Simulation summary

r2SCAN on HSE06 geometries run on h-BN [P63/mmc], Si on B's site next to a vacancy of B, at the measured lattice, charge -3, spin 1/2, about C1 symmetry finished: total boron spin population = 0.16 electrons, total nitrogen spin population = 0.28 electrons, total silicon spin population = 0.55 electrons
finite-field PBEsol run on H-capped, bilayer-stepped (000-1) surface of the 4H polytype of SiC, those unreacted Si-H bonds that were held in place (3 per cell) around the step SiH2(g) + H* → SiH3* (at a surface Si atom at a step's edge; with very narrow terraces), cell area 2.6 nm² (remark: not checked against measurements; the product may have lower forms; each bond is taken as a local mode) finished: total IR absorption intensity of these bonds' stretches in the step's product state (E-field along the surface normal) = 12 km/mol
r2SCAN+rVV10 run on initially bare W(100), after adsorbing 7.5 F per nm², 0.80 nm² cell (remark: from a provisional projection; r2SCAN+rVV10's magnetism here may be an artefact) finished: bond-averaged F-W ICOHP for added F atoms with W coordination number 1 = -6.34 eV, mean fluorine–tungsten bond order (ICOBI) for added fluorine bound to 1 W = 0.72
RPBE//rev-vdW-DF2 run on Rh(acac)(CO)2* → Rh(acac)(CO)* + CO* on Rh(211) with 7.9 O per nm² preadsorbed, 1.78 nm² cell, acac: acetylacetonate (remark: it binds differently on the clean surface) finished: ΔETS relative to the clean surface (gas-phase reference for both) = 4.02 eV
RPBE//rev-vdW-DF2 run on CH3CHCH2 adsorbed on Al/Co-terminated CoAl(110) precovered with 6.6 AlCl per nm², 0.91 nm² cell (remark: the same calculation in rev-vdW-DF2 missed its lab check on clean surfaces) finished: adsorption energy E_ads (negative = bound) = 1.00 eV, shift in adsorption energy vs. the clean surface (positive if weaker) = 1.44 eV
LAK on r2SCAN geometries run on a-In-Zn-O (cation ratio In:Zn = 5:1), O atom (bonded to 3 In and 1 Zn; 2.60 Å from the defect) at an O vacancy with one H 2.8 Å away (charge -1; as H on metal; the missing O was bonded to 2 In and 1 Zn; the metals nearest to the vacant site are In at 1.8 Å, Zn at 1.9 Å, In at 2.5 Å, Zn at 2.7 Å and In at 3.6 Å) (remark: such values missed their lab check; a learned potential made the glass; it may ionize in a larger cell; metals trap two of the electrons, and in HSE06 such forms are almost never as stable as charge +1) finished: ¹⁷O C_Q = -1.06 MHz
HSE06 run on Si vacancy near the interface of pseudomorphic Si on Si0.75Ge0.25(001), 2.1 Å from the interface 1 plane, in Si0.75Ge0.25, coordinated to 4 Si (remark: one site in one model; one charge is only metastable; a nearby site is lower; a lower state of another sort isn't counted; this method missed its lab check) finished: +2/+1 CTL relative to the Si0.75Ge0.25 VBM = -0.12 eV, (+2/+1) charge transition level below the CBM of Si0.75Ge0.25 = 1.13 eV, thermodynamic transition level ε(+2/+1) relative to the Si valence band maximum = 0.04 eV, thermodynamic transition level (+2/+1), energy below the conduction band minimum of Si = 0.94 eV
HSE06 run on Ge, substitutional Bi, ground-state structure at each charge state q finished: ΔV_rel (q = +1, EF = EV) = 17.1 Å3, relaxation volume in charge state +1 with the Fermi level at the conduction band minimum = 25.2 Å3, dE_f/dε_∥ ((001) biaxial strain, tension positive, charge state +1, EF = E_VBM) = -100 meV/%, strain derivative of the defect formation energy under uniaxial tension along [110], charge state +1, Fermi level at the VBM = -49 meV/%
r2SCAN with HSE06 band edges run on HfO2 [Pca21], S on O's site, on the 4a site with 3 Hf + 1 O neighbours at a mean 2.21 Å (remark: a further charge may be stable) finished: most positive stable charge state = 6 e
HSE06 on r2SCAN geometries run on a-Ga-Zn-O (cation ratio Ga:Zn = 1:5), O atom (bonded to 1 Ga and 3 Zn; 2.86 Å from the defect) at an O vacancy holding one H (charge +1; as H on metal; the missing O was bonded to 1 Ga and 2 Zn; nearest metals Zn at 1.7 Å, Zn at 1.9 Å, Ga at 2.4 Å, Zn at 2.8 Å and Zn at 2.8 Å) (remark: such values missed their lab check; a learned potential made the glass) finished: ¹⁷O C_Q = -3.33 MHz
HSE06-D3(BJ)//r2SCAN+rVV10 run on clean (10-10) face of beta-Si3N4, etch step CCl4(g) → CCl3 (near the surface, with no covalent bond to it) + Cl (on 1 Si), with the surface's N-Si and N-Si parted (CCl4 breaking its C-Cl bond), 1.32 nm² surface cell (remark: not checked against measurements; a lower product lies off this path; its electronic state is in doubt) finished: reaction energy ΔEr (product relative to isolated reactants) = -2.02 eV
DD-PBE0 on HSE06 geometries run on InGaZnO4 [P2/m], complex formed by a W dopant on an In site and a Zn vacancy defect, Ga and Zn ordered in rows, charge 0, spin 1/2, on the In site with 6 O at a mean 2.19 Å, about C1 symmetry, nucleus: Ga with 5 O at 1.86 to 2.04 Å, 3.15 Å from the atom with the most spin (remark: sensitive to the k-mesh) finished: ⁶⁹Ga quadrupole coupling constant = 20.7 MHz, net spin within the atom's Voronoi cell = 0.010 electrons